Computed values

transition-state theory on PBEsol predicts that a lone copper adatom at an A step on Cu(111) whose edge has ruthenium in every second site (remark: the same calculation in r2SCAN+rVV10 missed its lab check on barriers; the added element's arrangement is assumed; the prefactor is assumed, and may be tenfold off) has a rate per path of descending the step by exchange (25 °C) of 6.9e+09 s⁻¹, a rate per path of descending the step by exchange (100 °C) of 2.1e+10 s⁻¹ and a rate per path of descending the step by exchange (250 °C) of 7.8e+10 s⁻¹.
r²SCAN gives a suspended (110)-oriented film, 1.17 nm in thickness, of Ta (tantalum) (space group Im-3m) (5 atomic layers thick, top surface covered by an ordered oxygen overlayer at 6.5 atoms nm⁻²) a relaxed interlayer spacing (layers 1 and 2 from the top) of 2.311 Å, a relaxed interlayer spacing (layers 2 and 3 from the top) of 2.331 Å and a relaxed interlayer spacing (layers 3 and 4 from the top) of 2.340 Å.
LDA gives (Sc, F) co-substituted perovskite SrTiO3 (1 Sc on Ti sites and 1 F on O sites per 4 formula units) (min-energy config. found, stress = 0, SG Pm, axes apc ≤ bpc ≤ cpc) (remark: the same calculation in PBEsol on the r2SCAN+rVV10 structure missed its lab check) an optical permittivity along a of 5.57, an optical permittivity along b of 5.12 and an optical permittivity along c of 5.57.
r²SCAN+rVV10 gives the etch step HBr(g) → Br (on 1 Zr) + H (on 1 N) (HBr splitting its H-Br bond, starting over Zr and N) on bare ZrN(100) (1.36 nm² cell) (remark: not checked against measurements) a reaction energy (from the separated reactants to the product) of -2.10 eV.
transition-state theory on optB88-vdW//r²SCAN+rVV10 predicts that the reaction O-H* + MoOCl4 → O-MoOCl3* + HCl on amorphous Ta2O5 with 4.7 OH per nm² (1.27 nm² cell, gas at 10 Pa) (remark: not checked against measurements; one patch of a glass that a learned potential made; other bonds change too; the slab has a lower form) has a Arrhenius activation energy of desorption of the gaseous product (250 °C) of 0.43 eV and a log10 of the rate constant of desorption of the gaseous product in s⁻¹ (250 °C) of 10.9.
rev-vdW-DF2 gives CH2CHCHCH2O* + O* -> CH2CHCHCHO* + OH* on Ir (211) (remark: this method missed its lab check) an activation barrier from the separately adsorbed reactants of 2.24 eV.
transition-state theory on r²SCAN+rVV10 predicts that the etch step (*Si)2(*SiH)Si(OH) + HF(g) + HF(g) → (*Si)(*SiH)SiF(OH) + *SiH + HF(g) (HF breaking the Si-Si back bond, with a second HF as the proton's relay) on (2×1)-reconstructed Si(100) with OH/H-capped dimers (one of each per dimer), every OH on the same side of the row (1.18 nm² surface cell) (remark: this method missed its lab check on barriers) has a log10 of the rate constant of crossing the barrier in s⁻¹ (from the adsorbed state, 25 °C) of -11.6, a log10 of the rate constant of crossing the barrier in s⁻¹ (from the adsorbed state, 250 °C) of -0.9 and a log10 of the rate constant of crossing the barrier in s⁻¹ (from the adsorbed state, 600 °C) of 5.0.
transition-state theory on ωB97M-V//r²SCAN+rVV10 predicts that the reaction Si(nPr)(OMe)3 → Si(nPr)(OMe)2* + OMe* (Si(nPr)(OMe)3 = trimethoxy(propyl)silane) on amorphous TiO2 film surface with an areal OH density of 4.1/nm² (10 Pa gas pressure, 1.46 nm² cell) (remark: r2SCAN+rVV10 missed its lab check on sticking probabilities; one patch of a glass that a learned potential made; the product can fall back, so it assumes a further step that takes 1 s) has a log10 of the net rate per site in s⁻¹, ignoring competing reactions (150 °C) of 0.9, a log10 of the net rate per site in s⁻¹, ignoring competing reactions (250 °C) of -2.4, a log10 of the net rate per site in s⁻¹, ignoring competing reactions (350 °C) of -4.7 and a log10 of the net rate per site in s⁻¹, ignoring competing reactions (450 °C) of -6.3.
RPBE on r²SCAN geometries predicts that amorphous Ti37Al27C36 with one added Mo atom (inserted into the largest voids, then relaxed, average over sites) (remark: not checked against measurements; a learned potential made the glass) has a solution energy (against bulk Mo) of 0.30 eV.
r²SCAN+rVV10 predicts that the reaction P=O + HF → P(F)-OH of one molecule with one P=O bond in borophosphosilicate glass with three B and two P to 14 Si (modelled as Si28B6P4O75) (at one 1.45 Å bond picked for a low transition state, with the attacked P bonded to 4 O, and the double bond's O to 1 P, in the product) (remark: the glass is a bond-switching model) has a distance from the attacked P to the double bond's O of 1.58 Å, a distance from the attacked P to the molecule's F of 1.73 Å, a distance from the molecule's F to the transferred H of 2.03 Å and a distance from the double bond's O to the transferred H of 0.97 Å.
ωB97M(2)//PBE0-D3(BJ) gives the gas-phase reaction MoOI3 → MoOI2 + I (remark: not checked against measurements) a reaction enthalpy at 298 K of 216.3 kJ/mol.
transition-state theory on r²SCAN+rVV10 predicts that MoF6 adsorbed on a full inhibitor layer of bis(dimethylamino)dimethylsilane (bound by SiMe2(NMe2)2 → SiC4H12N* + C2H6N*; 1.1 per nm²) on clean TiN(100) (1.78 nm² supercell) (remark: not checked against measurements; its electronic state is in doubt; with estimated vibrations) has a Arrhenius activation energy of molecular desorption (400 °C) of 5.45 eV, a log10 of the prefactor of molecular desorption in s⁻¹ (400 °C) of 17.8, a log10 of the rate constant of molecular desorption in s⁻¹ (250 °C) of -34.8, a log10 of the rate constant of molecular desorption in s⁻¹ (400 °C) of -23.0 and a log10 of the rate constant of molecular desorption in s⁻¹ (550 °C) of -15.6.
r²SCAN predicts that slip on (100) with slip vector [001] in RhAl (rhodium aluminide) (space group Pm-3m) has a slip vector length of 2.979 Å.
RPBE gives missing O atom near the interface of amorphous HfO2 with amorphous InGa3Zn2O8 (5.5 Å into the amorphous HfO2 from interface 2, total charge 0, reaction: the O vacancy + H2 → 2 H on its cations) (remark: one path at one site in one model; the start was held apart, and is no minimum; the H2 is bound to the site; may include a change elsewhere in the stack; not checked against measurements) an energy of the initial state relative to the neutral site alone and H2 in the gas of 1.16 eV.
HSE06-D3(BJ)//r²SCAN+rVV10 predicts that the reaction O-GaMe2* + H → O-GaMe(CH2)* + H2 (hydrogen abstraction by a radical; following O-H* + GaMe3 → O-GaMe2* + CH4; the grafted Ga is bonded to one O and one OH of the surface) on α-cristobalite SiO2(101) at a hydroxyl coverage of 4.9 nm⁻² (one OH per silanol Si) (1.63 nm² supercell) (remark: not checked against measurements) has a reaction energy (from the separated reactants to the separated products) of 0.03 eV, a reaction energy (from the separated reactants to the adsorbed products, before desorption) of -0.05 eV and a desorption energy of the gaseous product of 0.08 eV.
RPBE ΔSCF on r²SCAN+rVV10 geometries predicts that a Si atom (bonded to 2 C and 2 Cl) of intact adsorbed SiMe2Cl2 on clean RuAl(110) (adsorbed at an areal density of 1.00/nm²) (remark: not checked against measurements; at best metastable, as a reacted form is lower) has a core-level Si 2p3/2 binding-energy shift (relative to Si bonded to 2 C and 2 Cl in gaseous SiMe2Cl2, after adding the adsorbate-free surface's work function) of -1.10 eV.
B2GP-PLYP-D3(BJ)//ωB97X-D3(BJ) predicts that the gas-phase dissociation AlCl(NHtBu) → AlCl + NHtBu (remark: not checked against measurements) has a bond dissociation energy at 0 K of 2.28 eV.
rev-vdW-DF2//r²SCAN+rVV10 gives the etch step *Al + *OH + HF(g) → *Al-F + H2O(g) (HF turning OH into H2O; once the site has reacted with 1 HF) on α-Al2O3 (0001), clean surface (1.37 nm² surface cell) (remark: not checked against measurements) an adsorption energy before reaction (negative if bound) of -0.68 eV and a reaction energy (from the separated reactants to the separated products, at the best site found) of -0.19 eV.
HSE06 on r²SCAN geometries gives a Ga atom (bonded to 5 O; 3.42 Å from the defect) at an O vacancy (charge 0; the missing O was bonded to 1 In, 1 Ga and 2 Zn; nearest metals Zn at 1.7 Å, Ga at 1.8 Å, Zn at 2.3 Å, In at 2.4 Å and Zn at 2.9 Å) in amorphous InGaZnO4 (cooled at 3 K/ps) (remark: such values missed their lab check; a learned potential made the glass) a quadrupole coupling C_Q of ⁷¹Ga of -5.6 MHz.
LAK predicts that IrGe (space group Pnma) (r2SCAN-optimized geometry with lattice parameters b < a < c) has a product ρλ of resistivity and mean free path (constant mean free path, along a) of 17.7 ×10⁻¹⁶ Ω m², a product ρλ of resistivity and mean free path (constant mean free path, along b) of 7.91 ×10⁻¹⁶ Ω m², a product ρλ of resistivity and mean free path (constant mean free path, along c) of 11.8 ×10⁻¹⁶ Ω m² and a product ρλ of resistivity and mean free path (constant mean free path, from the conductivity's mean over directions) of 11.2 ×10⁻¹⁶ Ω m².
harmonic transition-state theory on RPBE//rev-vdW-DF2 predicts that the elementary step *Pt(acac)2 → *Pt(acac) + *acac on the Pt(111) facet (acac: acetylacetonate) (remark: DFT didn't follow the whole path; the saddle is mainly another motion than the bond's breaking; the reactant is unbound in this method, so this means little) has a log10 of the forward rate constant in s⁻¹ (200 °C) of 8.4, a log10 of the forward rate constant in s⁻¹ (300 °C) of 9.5 and a log10 of the forward rate constant in s⁻¹ (400 °C) of 10.3.
optB88-vdW//rev-vdW-DF2 gives CH2CHCHCH2 adsorbed on Rh(211) (remark: the same calculation in rev-vdW-DF2 missed its lab check) an adsorption energy (negative if bound) of -2.79 eV and a formation energy (against CH4(g) and H2(g)) of 1.91 eV.
r²SCAN+rVV10 gives wurtzite-type AlN with indium substituted on 25% of the cation sites (fully relaxed, single Al36In12N48 SQS, single domain) (remark: this method missed its lab check) a piezoelectric constant d33 of 5.4 pm/V, a piezoelectric constant d31 of -2.5 pm/V, a piezoelectric constant d15 of -3.9 pm/V and a piezoelectric constant d33,f of a clamped film (along c) of 3.92 pm/V.
scalar-relativistic r²SCAN predicts that the strontium–zirconium neutral-atom pair in isolation (lowest-energy state found, with respect to the isolated atoms) (remark: not checked against measurements) has an interaction energy (0.3 Å apart) of 9486.4 eV, an interaction energy (0.35 Å apart) of 6328.9 eV, an interaction energy (0.4 Å apart) of 4443.9 eV, an interaction energy (0.45 Å apart) of 3242.9 eV, an interaction energy (0.5 Å apart) of 2320.8 eV and an interaction energy (0.6 Å apart) of 1263.1 eV.